Computed values

Within LDA, Na4AlInI6 (space group C2/m, #12) (remark: doubtful) is found to have a mean electron effective mass of 0.29 electron masses.
FrCdI2Cl (space group P4/mmm, #123) was studied in PBEsol, where its shear modulus (Hill average) equals 12.43 GPa, its Young's modulus (Hill average) equals 32.27 GPa, its highest zone-centre vibration of the computed cell equals 199.6 cm⁻¹, its Poisson's ratio (Hill average) equals 0.298, its longitudinal speed of sound in a polycrystal equals 2.771 km/s and its transverse speed of sound in a polycrystal equals 1.485 km/s.